DFT results

compound & symmetry & case & theory & remark & result \\
\hline
zinc-blende Si0.5Ge0.5 & - & nickel substitutional on silicon, an ordered alloy, charge -2, spin 1, about C3v symmetry, nucleus: Si with 4 Ge at 2.40 to 2.41 Å, 3.87 Å from the atom with the most spin, mean of 6 alike & HSE06 & the isotropic part lacks core polarization & isotropic ²⁹Si hyperfine parameter A_iso -13.5 MHz; axial component b of the ²⁹Si hyperfine tensor (A∥ = a + 2b) -1.29 MHz \\
interstitial H near the interface of Si2N2O on Si(001) & - & 1.3 Å into the Si from interface 2, bonded to 2 Si at charge +1, bonded to 1 Si at charge -1 & HSE06 & one site in one model; this method missed its lab check; includes rebonding & ΔQ (+1/-1) 6.1 amu^½ Å \\
bare α-Al2O3(1-102) & - & ordered monolayer of the sulfonic acid C6H6O3S (R-SO3H → RSO3* + H*, R = phenyl, H* on a surface anion) & optB88-vdW on rev-vdW-DF2 geometries & not checked against measurements; a small difference, which magnifies errors & incremental reaction energy per added molecule (2.74 → 4.11 nm⁻², negative if exothermic) -4.0 eV \\
bare (010) β-Ga2O3 & - & C atom (in C4H10Ga; bonded to 2 H, C and Ga; C-C 1.53 Å, C-Ga 1.98 Å) of reacted GaEt3 (split into C4H10Ga (on O) and C2H5 (on Ga)), coverage 0.73 per nm² & r2SCAN+rVV10 & the surface is metastable, as it has a lower form; other products may be lower & smallest bonded C–H distance 1.10 Å; maximum bond distance r_max(C–H) 1.11 Å; height above the topmost non-hydrogen atom of the adsorbate-free surface 1.8 Å \\
β-Si3N4(0001) with 6.0 NH2 and 6.0 NH per nm² & - & reaction Ta-N-H* + AlCl3 → Ta-N-AlCl2* + HCl (next cycle's ligand exchange; following N-H* + TaCl5 → N-TaCl4* + HCl and then N-TaCl4* + NH3 → N-TaCl3(NH2)* + HCl and then N-TaCl3(NH2)* + NH3 → N-TaCl2(NH2)2* + HCl and then N-TaCl2(NH2)2* + NH3 → N-TaCl(NH2)3* + HCl and then N-TaCl(NH2)3* + NH3 → N-Ta(NH2)4* + HCl; the grafted Ta is bonded to one NH of the surface), 1.50 nm² cell & HSE06-D3(BJ)//r2SCAN+rVV10 with a ωB97M-V cluster correction & not checked against measurements & reactant Ead (negative for exothermic adsorption) -2.85 eV; reaction energy with reactants and products at infinite separation -0.79 eV; energy of the adsorbed products relative to the separated reactants, prior to desorption -2.58 eV; energy cost of releasing the product molecule from the surface into the gas phase 1.79 eV \\
gold & Fm-3m, no. 225 & F_i migration & RPBE + harmonic transition-state theory on rescaled r2SCAN geometries and vibrations & not checked against measurements; most of the impurity would be trapped at vacancies, so a measured diffusivity would be lower & log₁₀ D (D in m²/s) at 100 °C -11.3; log₁₀ D (D in m²/s) at 400 °C -9.2; log₁₀ D (D in m²/s) at 800 °C -8.2; activation energy for diffusion from the Arrhenius slope at 400 °C 0.35 eV; log₁₀ of the diffusivity prefactor in m²/s at 400 °C -6.6 \\
ZnO(10-10)-supported Sb_5 (clean surface, wurtzite phase) & - & unreacted with the surface & r2SCAN+rVV10 & this method missed its lab check; the flat form isn't level & E(heaped or upright) − E(flat-lying) -0.04 eV \\
zinc blende Zn0.67Mg0.33O with Sc on 12.5% of the cation sites and compensating vacancies on 6.25% of the cation sites & - & stress-free, one quasi-random Zn23Mg16Sc6O48 cell & PBEsol & not checked against measurements & energy above the wurtzite phase 16.0 meV per formula unit \\
O interstitial defect near the Al2O3–GaN(0001) interface & - & 0.2 Å into the amorphous Al2O3 from interface 2, the N face, (000-1), of GaN against Al2O3, bonded to 3 Al at charge 0, bonded to 4 Al at charge -2 & r²SCAN & one site in one model; the defect moves or rebonds away from this site; its depth differs with its charge; the same calculation in HSE06 missed its lab check & 0/-2 trap level above the GaN valence band edge 1.34 eV \\
gaseous GeMe3(NiPr2) & - & name: (diisopropylamino)trimethylgermane & ωB97X-D3(BJ) & - & Ge–C distance (center to ligand) 1.954 Å; internuclear separation R(Ge–N) 1.846 Å; narrowest C–Ge–C angle 108 °; max. bond angle C-Ge-C 109 °; smallest C–Ge–N bond angle 107 °; max. bond angle C-Ge-N 113 ° \\
Mo/o-Hf0.5Zr0.5O2/Mo stack in short circuit ((001)-oriented Pca2_1 film, (110)-oriented metal) & - & 8 cation planes thick, ordered alloy, bcc Mo strained to fit the film, abrupt single-domain model, polarization counted from cubic fluorite, with Sr in place of all the outermost cations and 1 O removed for each outermost cation at its top interface & RPBE on r2SCAN+rVV10 geometries & not checked against measurements; such voltages were far off in lab checks, mostly with the wrong sign & built-in potential Vbi (n-type Schottky barrier at the top electrode minus that at the bottom, at D = 0) 0.72 V \\
monoclinic hafnium oxide & - & complex of a scandium substitutional on hafnium and a tin substitutional on hafnium, charge 0, spin 1/2, about C1 symmetry, nucleus: Hf with 7 O at 2.04 to 2.23 Å, 2.23 Å from the atom with the most spin & r2SCAN on HSE06 geometries & the isotropic part lacks core polarization & isotropic hyperfine coupling constant of ¹⁷⁷Hf -14.0 MHz; axial part (A∥ − A_iso)/2 of the ¹⁷⁷Hf hyperfine tensor -0.59 MHz \\
cubic yttrium oxide & - & complex of a nitrogen substitutional on oxygen and a nitrogen substitutional on oxygen, charge -1, spin 1/2, about C2 symmetry, nucleus: O with 4 Y at 2.25 to 2.32 Å, 2.99 Å from the atom with the most spin, mean of 2 alike & r2SCAN on HSE06 geometries & this charge is never the stable one & ¹⁷O CQ -0.93 MHz; local spin population from Voronoi analysis 0.007 electrons \\
wurtzite AlN & P63mc & Hf on Al's site next to Zn on Al's site, charge +1, spin 1/2, about Cs symmetry, nucleus: Al with 4 N at 1.87 to 1.90 Å, 1.9 Å from the atom with the most spin & HSE06 & - & aluminum-27 nuclear quadrupole coupling eQV_zz/h 4.76 MHz; EFG asymmetry (Vxx − Vyy)/Vzz 0.42; local spin population from Voronoi analysis -0.002 electrons; s-projected spin magnetization within the atom's PAW sphere -0.003 electrons; p-orbital spin population in the atom's PAW sphere -0.004 electrons; d contribution to the site's PAW-sphere spin magnetisation 0.003 electrons \\
SiGe (F-43m) with O on 1.56% of the Ge sites (3.7×10²⁰ cm⁻³) & - & ordered alloy, periodic array of neutral dopants, at the undoped r2SCAN lattice, site symmetry mm2, no spin-orbit coupling & TASK on r2SCAN geometries & not checked against measurements & shift of the lowest split CBM level upon doping -0.040 eV; fraction of conduction-band-edge spectral weight in the lowest of the split levels 83 %; energy shift on doping of the second-lowest component of the split conduction band minimum 0.086 eV; spectral weight of the second-lowest sublevel of the split CBM 8 % \\
bare C54-TiSi2(001) & - & C atom (bonded to 2 Si and 3 Ti of the surface) of reacted CF (split into C (on Si and Ti) and F (on Ti)), coverage 0.64 per nm² & RPBE ΔSCF on r2SCAN+rVV10 geometries & its lab check passed, but had no case like this; the thin slab distorts; the surface is metastable, as it has a lower form; other products may be lower & C 1s binding energy (referenced to the Fermi level, calibrated to one measured line) 282.72 eV \\
titanium diboride(11-20) slab & P6/mmm, no. 191 & AlB2-type structure, 16.6 Å slab, relaxed in the 1×1 cell, cut between atomic planes 1.51 Å apart, with Ti and B outermost on both sides, for the B atom 0.04 Å below the outermost atom & r²SCAN & - & z − z_bulk (z along the outward surface normal) -0.03 Å; lateral atomic relaxation from the bulk-truncated position 0.03 Å; QTAIM atomic charge -0.74 e; minimum B-B distance 1.68 Å \\
amorphous Ga-Zn oxide (Ga:Zn = 1:1) & - & O atom (bonded to 2 Ga and 1 Zn; 3.34 Å from the defect) at interstitial H (charge -1; as a hydroxyl; nearest metals Zn at 2.4 Å, Ga at 2.5 Å, Ga at 2.6 Å, Zn at 2.7 Å and Ga at 3.0 Å) & LAK on r2SCAN geometries & such values missed their lab check; a learned potential made the glass; metals trap two of the electrons; includes a lasting rearrangement of the glass & electric quadrupole coupling constant C_Q of the O-17 nucleus 4.11 MHz \\
amorphous-phase HfAl2O5 & - & reaction Hf-O + H2 → Hf-H + H-O of one molecule with one Hf-O bond, at one 2 Å bond picked as typical, with the attacked Hf bonded to 7 O, and the leaving O to 1 Al and 2 Hf at angles of 103° and 121° to the bond, in the product & r2SCAN+rVV10 & a learned potential made the glass; the attacked bond doesn't fully break & distance between the attacked Hf and the leaving O 2.29 Å; distance between the attacked Hf and the attacking H of the molecule 1.83 Å; r(attacking H···transferred H) 3.24 Å; O(leaving)–H(transferred) distance 0.98 Å \\
rhodium aluminide & Pm-3m, no. 221 & copper diffusion via vacancies, on Rh's site, paired with a vacancy of Rh, rich limits set by the pure elements or spontaneous vacancies, ignoring other compounds & r²SCAN & this method missed its lab check; an upper bound; diffusion in real samples may be far faster & activation energy for diffusion including vacancy formation in the rhodium-rich limit 5.25 eV; activation energy for diffusion including vacancy formation in the aluminum-rich limit 3.47 eV \\
BN & F-43m & O on N's site next to a vacancy of N, charge +1, spin 1/2, about Cs symmetry, nucleus: N with 4 B at 1.54 to 1.56 Å, 2.54 Å from the atom with the most spin, mean of 2 alike & HSE06 & this charge is never the stable one; the sign means little, as η is near 1 & e²Qq/h (¹⁴N) -0.23 MHz; EFG asymmetry (Vxx − Vyy)/Vzz 0.93 \\
P42/nmc-phase Hf0.5Zr0.5O2 whose cation sites are 3.12% La and whose anion sites are 1.56% F & - & stress-free, one quasi-random Zr16Hf15LaO63F cell & HSE06 on r2SCAN+rVV10 geometries & not checked against measurements & computed energy band gap (counting any defect levels) 5.9 eV \\
InGaZnO4 (amorphous, low density, 5.24 g/cm³) & - & O atom (bonded to 2 In and 1 Ga; 2.96 Å from the defect) at an O vacancy with one H 2.6 Å away (charge -1; as H on metal; the missing O was bonded to 2 In and 2 Zn; the metals nearest to the vacant site are In at 1.6 Å, In at 2.0 Å, Zn at 2.2 Å, Zn at 2.3 Å and Ga at 3.4 Å) & r²SCAN & such values missed their lab check; a learned potential made the glass; metals trap two of the electrons, and in HSE06 such forms are almost never as stable as charge +1 & electric quadrupole coupling constant C_Q of the O-17 nucleus 4.86 MHz; electric-field-gradient (EFG) asymmetry η 0.63 \\
Ni atom dissolved interstitially in amorphous ZrSiO4 & - & charge 0, mean over cells & r²SCAN & not checked against measurements; a learned potential made the glass & energy barrier to migrate 10 Å from the most stable site 1.86 eV \\